Simulation summary

Sc4MgIr3 in R-3m / DFT (r2SCAN) / total DOS at the Fermi energy calculated with SOC 0.30 per eV per atom / cohesive energy including spin-orbit coupling 5.51 eV per atom
Ca3NBr3 in P2_1/m / hybrid DFT (HSE06) / calculated direct band gap 3.74 eV / calculated band gap with SOC 3.74 eV
Ru2LiNa3O6 in C2/m / DFT (r2SCAN) / antiferromagnetic-to-paramagnetic transition temperature 78 K / mean-field ordering temperature 277 K / asymptotic Curie temperature 205 K / magnon energy bandwidth 122 meV / speed of the fastest magnons 15 km/s
V2RhPt in P4/mmm / DFT (r2SCAN) / intraband plasma frequency 5.65 eV / root mean square (RMS) electron velocity on the Fermi surface 4.69 ×10⁵ m/s / bulk resistivity × electron mean free path 8.37 ×10⁻¹⁶ Ω m² / lowest plasma frequency ωp 5.16 eV / maximum plasma frequency 6.53 eV / ρλ product along the best axis 6.45 ×10⁻¹⁶ Ω m²
GaZnAuAg in F-43m / DFT (r2SCAN) / average Bader charge of Ag -0.10 e / average Bader charge of Au -0.83 e / average Bader charge of Zn 0.50 e / average Bader charge of Ga 0.43 e
Cs3KPu2Br9 in C2/m / r2SCAN+rVV10 / NN Pu–Br separation 2.85 Å / NN K–Br separation 3.08 Å / NN Cs–Br separation 3.74 Å
C9H11AlN2 in C2/m / r2SCAN with spin–orbit coupling / valence-band spin splitting Δv 0.00 meV / k-linear spin-splitting coefficient of the valence band 0.00 eV Å / conduction-band spin splitting Δc 0.00 meV / conduction band spin splitting parameter αc 0.00 eV Å
LaSr3B24 in Cmmm / DFT (r2SCAN) / V/N 10 Å^3/atom
Mg5La4Ge6 in Cmc2_1 / DFT (r2SCAN) / electronic DOS at the Fermi energy 0.083 per eV per atom
PdCaF4 in I4/mcm / r2SCAN shifted to the HSE06 gap / RI (long-wavelength limit) 1.63 / ε∞ 2.65 / refractive index at 589 nm 1.65 / optical birefringence (λ → ∞) 0.064 / double refraction for 589 nm light 0.072 / Abbe value 43
Al4ZnAu3Sr2 in P-4m2 / DFT (r2SCAN) / ΔHf -0.6 eV per atom
Cs2CoF6 in Fm-3m / r2SCAN+U / 5p-projected electron count per Cs site in the occupied bands 6.0 / occupied Cs 5p band centre relative to the VBM -4.45 eV / 3d-projected electron count per Co site in the occupied bands 6.7 / occupied Co 3d band centre relative to the VBM -3.36 eV / 2p-projected electron count per F site in the occupied bands 5.6 / occupied F 2p band centre relative to the VBM -1.91 eV
MnCO7S in P2_1/m / r2SCAN+U+rVV10 / V/N 12 Å^3/atom
Mo5Cs2O16 in C2/c / r2SCAN with spin–orbit coupling / valence-band spin splitting Δv 0.00 meV / k-linear spin-splitting coefficient of the valence band 0.00 eV Å / conduction-band spin splitting Δc 0.00 meV / conduction band spin splitting parameter αc 0.00 eV Å
MoAlSr2O6 in I4/mmm / r2SCAN+U / K/μ 1.92 / compressional wave velocity 7.45 km/s / S-wave velocity VS 4.13 km/s / mean sound velocity vm 4.60 km/s / characteristic Debye temperature Θ 605 K / κL,min 1.7 W/(m K)
PuThO4 in R-3m / DFT (r2SCAN) / NN Pu–O separation 2.36 Å / NN Th–O separation 2.39 Å
Y5PTe4 in I4/mmm / r2SCAN+rVV10 / perceptual lightness L* 53 / a* (CIELAB colour) 4 / CIELAB b* -6 / CIELAB chroma 7
Pd3PtCu3 in R-3 / DFT (r2SCAN) / calculated bandgap 0.0 eV
WDyC2 in Pnma / DFT (r2SCAN) (remark: 4f levels left out) / calculated bandgap 0.0 eV
C2H9GeNO in Pnma / r2SCAN+rVV10 / shear modulus of elasticity 4.8 GPa / elastic modulus 12.2 GPa / transverse contraction ratio 0.26 / volumetric mass density 1.73 g/cm^3 / bulk modulus −V(∂P/∂V) 8.4 GPa / universal anisotropic index 1.5
AgUBr6 in C2 / r2SCAN+rVV10 shifted to the HSE06 gap / calculated onset–gap separation (E_onset − E_gap) 0.02 eV / photon energy hν at the 10 per micron onset of direct absorption 2.38 eV / α_direct at λ = 589 nm 0.00 per μm / theoretical maximum power conversion efficiency of a 0.5 μm thick solar cell from direct absorption 15.7 %
ReCs2Cl5F in I4mm / r2SCAN+rVV10 / calculated bandgap 1.9 eV
Zn8Mg3Y in R3m / DFT (r2SCAN) / wavelength at the reflectance minimum 600 nm / R_min at the reflectivity dip 70 %
Na3NiSn3O8 in R-3m / r2SCAN+U / ΔHf -1.7 eV per atom